First-principles data

formula  space group  system  theory  remark  result
a bilayer of GaSe-type GaInS2 (S-In-Ga-S from the bottom) on PtSe2 in AbC BaaB stacking  -  sites lettered from the bottom, anions in capitals, strained to a common lattice  LDA  not checked against measurements  energy of the valence band top measured from the vacuum level above -5.348 eV; conduction band edge E_c relative to the vacuum level on the upper side -4.222 eV
Mo2C  Pbcn  Cd diffusion by exchange with a vacancy, on Mo's site, paired with a vacancy of Mo, axes a < c < b  RPBE on r2SCAN geometries  the same calculation in r2SCAN missed its lab check  activation energy for diffusion with a frozen-in vacancy concentration 2.50 eV
distorted cubic TaN(100) without adsorbates  -  F atom (bonded to W, and to Ta of the surface; F-W 2.10 Å, F-surface Ta 2.13 Å; one of 4 alike) of intact adsorbed WF6, coverage 0.65 per nm²  r2SCAN ΔSCF on r2SCAN+rVV10 geometries  its lab check passed, but had no case like this; the thin slab distorts; the surface is metastable, as it has a lower form; a lower magnetic state wasn't used; the slab is probably too thin, so it may be 0.4 eV off; a bond of the surface opens  binding energy of the F 1s photoemission line (zero at the Fermi level, calibrated using one measured line) 685.31 eV
monoclinic ZrO2  P21/c  Cl on O's site next to F on O's site, charge +1, spin 1/2, on the O site with 3 Zr at a mean 2.09 Å and the O site with 3 Zr at a mean 2.09 Å, about C1 symmetry, nucleus: F with 3 Zr at 2.17 to 2.30 Å, part of the defect, 2.3 Å from the atom with the most spin  HSE06  in a test radical the isotropic part was over 25% off the all-electron value  ¹⁹F isotropic hyperfine interaction A_iso 6.86 MHz; ¹⁹F dipolar hyperfine coupling T (A∥ = A_iso + 2T) 17.0 MHz
beta-Ga2O3  C2/m  Ga-site Ca next to O-site N (CaGa–NO), charge +3, spin 1/2, on the O site with 3 Ga at a mean 1.91 Å and the Ga site with 6 O at a mean 2.00 Å, about C1 symmetry, nucleus: Ga with 5 O at 1.84 to 2.15 Å, 2.72 Å from the atom with the most spin  r2SCAN on HSE06 geometries  the isotropic part lacks core polarization; in a test radical the isotropic part was over 25% off the all-electron value  ⁶⁹Ga isotropic hyperfine coupling 19.7 MHz; anisotropic part (A∥ − a_iso)/2 of the ⁶⁹Ga hyperfine interaction 2.12 MHz
gaseous ZnFCl  -  name: chlorofluorozinc  binary-encounter-Bethe (BEB) theory on Hartree-Fock orbitals with an ωB97M-V threshold  this method missed its lab check  maximum of the total ionization cross section σ_ion(E) for electron collisions 6.55 Å²
the transition state of the gas-phase ligand exchange SiH(CH3)3 + SiH3N(CH3)2 → SiH(CH3)2(N(CH3)2) + SiH3CH3  -  singlet path  ωB97X-D3(BJ)  -  interatomic distance R(Si-C) of the cleaving bond 2.31 Å; breaking-bond Si-C MBO 0.47; interatomic distance R(Si-N) of the cleaving bond 1.85 Å; breaking-bond Si-N MBO 0.73; Si-N distance (forming bond) 1.89 Å; forming-bond Si-N Mayer BO 0.70
CHCCHCC adsorbate on the CoAl(110) slab with mixed Al–Co termination and a pre-existing O adlayer of 6.6 atoms/nm²  -  0.91 nm² cell  r2SCAN+rVV10//rev-vdW-DF2  the same calculation in rev-vdW-DF2 missed its lab check on clean surfaces; the layer rearranges into a higher form than its reference, and a lower one may exist; the slab's lower magnetic state isn't used  formation energy (reference species: CH4(g), H2(g)) 7.19 eV; ΔE_ads relative to the clean surface (positive = weaker adsorption) 0.76 eV
Ruddlesden-Popper Sr5Ti4O13 with 1 Sr replaced by K and 1 Ti replaced by Ta per 2 formula units  -  lowest arrangement found, stress-free, space group C2, the ideal Ruddlesden-Popper cell's axes a ≤ b  PBEsol  not checked against measurements; includes local shifts around the defects  mean polar off-centring of titanium along the a axis 0.000 Å; average b-axis polar displacement of titanium atoms 0.000 Å; polar displacement parallel to c averaged over titanium sites 0.041 Å
amorphous mixed oxide of indium, gallium and zinc in the atomic proportions 1:3:2  -  Ga atom (bonded to 5 O at 1.86 to 2.10 Å), defect-free, quenched sample 6  HSE06 on r2SCAN geometries  such values missed their lab check; a learned potential made the glass  ⁷¹Ga C_Q -17.3 MHz
Ni_4 on hydroxylated monoclinic HfO2(-111), terminal OH density 2.3 nm⁻², bridging OH density 2.3 nm⁻²  -  lowest form found, unreacted with the surface  rev-vdW-DF2  the same calculation in r2SCAN+rVV10 missed its lab check; the program warned about an electronic state  per-atom atomization energy of the supported cluster, to free atoms and the bare surface 3.22 eV
rutile GeO2  P42/mnm  interstitial Pd atom (Pd_i)  G0W0 from r2SCAN + r2SCAN relaxation energies  a lower state may be missing; less sure for a partly filled d or f shell; the host's gap may be too narrow; not converged with the cell's size; not checked against measurements  E(+2/+1) - E_VBM 2.76 eV; E(+1/0) - E_VBM 3.25 eV
gaseous TeH(NEtMe)  -  name: (ethylmethylamido)hydridotellurium  G0W0@ωB97X-D3(BJ)//ωB97X-D3(BJ)  -  binding energy of the occupied level numbered 1 from the HOMO, degenerate sets counted once 8.2 eV
gaseous BCl2(SMe)  -  name: dichloro(methanethiolato)borane  G0W0@ωB97X-D3(BJ)//ωB97X-D3(BJ)  not checked against measurements  binding energy of the occupied level numbered 10 from the HOMO, degenerate sets counted once 21.5 eV; binding energy of the occupied level numbered 11 from the HOMO, degenerate sets counted once 24.8 eV; binding energy of the occupied level numbered 12 from the HOMO, degenerate sets counted once 25.4 eV; binding energy of the occupied level numbered 13 from the HOMO, degenerate sets counted once 26.5 eV
clean Cu2O(111) slab  -  surface Cu atom (bonded to O, and to N of the adsorbate; 0.5 Å below the adsorbate-free surface's top heavy atom) beside intact adsorbed pyridine, coverage 0.81 per nm²  HSE06 ΔSCF on r2SCAN+rVV10 geometries  its lab check passed, but had no case like this; another termination may be more stable; the surface is metastable, as it has a lower form; includes a rearrangement of the slab; its calibration, in a metal, may not carry over; less sure for a transition metal in a compound  E_B(Cu 2p3/2) (adsorbate-free surface E_vac = 0, calibrated to one experimental line) 937.98 eV
HfSiO4  I41/amd  O-site N next to Si-site P (NO–PSi), charge +1, spin 1/2, about Cs symmetry, nucleus: O with 1 Si at 1.63 Å and 2 Hf at 2.11 to 2.31 Å, 2.8 Å from the atom with the most spin, mean of 2 alike  PBEsol on HSE06 geometries  -  a_iso(¹⁷O) -5.96 MHz; axial component of the ¹⁷O hyperfine tensor, (A∥ − A_iso)/2 -5.63 MHz; Voronoi atomic spin population ρ 0.034 electrons
4H-SiC  P63mc  Li on Si's site, 4H polytype, quasi-cubic (k) Si site, neutral, 3 unpaired electrons  r2SCAN + T-matrix  not checked against measurements; leaves out scattering by the defect's spin or reorientation; the change in the bonds probably reaches beyond the atoms calculated  f_res,min from the phonon scattering phase shifts, sharp or broad resonance 6.9 THz
amorphous In-Zn-O with In:Zn = 5:1  -  O atom (bonded to 3 In and 1 Zn; 3.14 Å from the defect) at interstitial H (charge +1; as a hydroxyl; nearest metals Zn at 2.4 Å, In at 2.6 Å, In at 2.7 Å, In at 2.8 Å and Zn at 2.8 Å)  r2SCAN  not checked against measurements; a learned potential made the glass; without the cell's charged background, about 0.2 eV higher per unit of positive charge; with the core hole its sign may differ  O 1s binding energy shift in the initial-state approximation, relative to the O mean in the pristine film 0.05 eV; initial-state O 1s core-level shift (CLS) from the same atom's binding energy in the pristine structure 0.01 eV
amorphous In-Ga-O with In:Ga = 1:2  -  O atom (bonded to 1 In and 2 Ga; 2.98 Å from the defect) at an O vacancy (charge +2; the missing O was bonded to 2 In and 1 Ga; nearest metals Ga at 2.1 Å, In at 2.2 Å, In at 2.4 Å, Ga at 2.9 Å and Ga at 3.4 Å)  r2SCAN  such values missed their lab check; a learned potential made the glass  ¹⁷O quadrupolar coupling constant C_Q 6.19 MHz; EFG tensor asymmetry 0.43
individual rhenium atom on otherwise adsorbate-free W2N(001) with a tetragonal β-Mo2N-type lattice  -  -  r2SCAN+rVV10  this method missed its lab check on metal adatoms; the adatom is only metastable, as it can enter the surface; the adatom is metastable, as it's lower once it enters or rearranges the surface; functionals disagree on its spin; the slab's magnetism may be an artefact; the surface is metastable, as it has a lower form  adsorption energy referenced to the isolated gas-phase atom (negative if bound) -5.744 eV
amorphous Ga-Zn-O with Ga:Zn = 1:2  -  O atom (bonded to 1 Ga and 3 Zn at 1.86 to 2.12 Å), defect-free, quenched sample 3  HSE06 on r2SCAN geometries  such values missed their lab check; a learned potential made the glass  ¹⁷O quadrupolar coupling constant C_Q 3.07 MHz
elementary step SiBr* + H* → HBr* + Si* on Mo5Si3(110) with Si termination  -  -  rev-vdW-DF2  not checked against measurements  surface reaction energy ΔE, each adsorbate in its own cell 1.76 eV
dissociation of adsorbed BH3 into adsorbed BH2 and H on Mo(110) with 2.3 preadsorbed Cp ligands per nm²  -  1.75 nm² cell  rev-vdW-DF2  this method missed its lab check on clean surfaces' barriers; the barrier may be too high, as the path starts above the reactants' lowest state  forward barrier E_a,fwd, referenced to the adsorbed reactant 0.53 eV; reverse reaction barrier with respect to separately adsorbed products 0.59 eV
bare tetragonal SrTiO3(001), TiO2-ended  -  ordered monolayer of the amine C8H19N (R-NH2 → RNH2*, R = octyl), 3.3 molecules per nm², 1 per cell  rev-vdW-DF2  this kind of calculation missed its lab check; such tilts were far too large  inclination of the molecular tails to the surface normal 55 deg